{"formula": "Sr6YSc(BO3)6", "sg": "R-3", "xc": "r2SCAN meta-GGA", "electrons per atom (filled shells, Y 4d)": 1.1, "band centre from the valence band top (filled shells, Y 4d) [eV]": -3.04, "electrons per atom (filled shells, Sc 3d)": 1.2, "band centre from the valence band top (filled shells, Sc 3d) [eV]": -3.24, "electrons per atom (filled shells, B 2p)": 1.0, "band centre from the valence band top (filled shells, B 2p) [eV]": -4.04}
{"formula": "orthorhombic AgCO2N3", "sg": "Pbcm", "xc": "r2SCAN meta-GGA", "hole mass (along c) [m_e]": 2.3, "hole mass (along a) [m_e]": 10, "hole mass (along b) [m_e]": 18}
{"formula": "triclinic Pb(AsF6)F", "sg": "P-1", "xc": "r²SCAN+rVV10", "elastic constant (C11) [GPa]": 89.8, "elastic constant (C12) [GPa]": 23.7, "elastic constant (C13) [GPa]": 17.0, "elastic constant (C22) [GPa]": 84.0, "elastic constant (C23) [GPa]": 32.3, "elastic constant (C33) [GPa]": 60.8}
{"formula": "rock-salt HoSe", "xc": "r2SCAN meta-GGA", "interband ε2 (3 eV)": 1.4, "interband ε2 (5 eV)": 5.1}
{"formula": "orthorhombic Ba2PtS3", "sg": "Immm", "xc": "r²SCAN+rVV10", "mean Bader charge (Ba) [e]": 1.47, "mean Bader charge (Pt) [e]": 0.17, "mean Bader charge (S) [e]": -1.03}
{"formula": "tetragonal Rb2PtCl2F4", "sg": "I4/mmm", "xc": "r2SCAN meta-GGA", "nearest neighbours (Pt–F) [Å]": 1.96, "nearest neighbours (Pt–Cl) [Å]": 2.31, "nearest neighbours (Rb–F) [Å]": 3.17}
{"formula": "tetragonal Ca2HfRh4As3", "sg": "P-4m2", "xc": "r2SCAN meta-GGA", "reflectance (450 nm) [%]": 44, "reflectance (550 nm) [%]": 45, "reflectance (633 nm) [%]": 45, "reflectance (650 nm) [%]": 45}
{"formula": "hexagonal Sc3AgGa5", "sg": "P-62m", "xc": "r2SCAN meta-GGA", "interband ε2 (0.5 eV)": 23, "interband ε2 (0.75 eV)": 26, "interband ε2 (1 eV)": 24, "interband ε2 (1.25 eV)": 23, "interband ε2 (1.5 eV)": 28, "interband ε2 (2 eV)": 29}
{"formula": "rhombohedral Rb6CaCl8", "sg": "R-3", "xc": "r²SCAN+SOC", "valence spin splitting [meV]": 0.00, "valence spin splitting coefficient α [eV Å]": 0.00, "conduction spin splitting [meV]": 0.00, "conduction spin splitting coefficient α [eV Å]": 0.00}
{"formula": "cubic Mg3NiO4", "sg": "Pm-3m", "xc": "r²SCAN+U", "bulk modulus [GPa]": 175}
{"formula": "InSn3Se6", "sg": "P21/m", "xc": "r²SCAN+rVV10", "volume [Å³ per atom]": 26.9}
{"formula": "tetragonal Fe5NiSi2", "sg": "P-4m2", "xc": "r2SCAN meta-GGA", "magnetisation [T]": 1.54, "spin polarisation at Fermi level [%]": -37}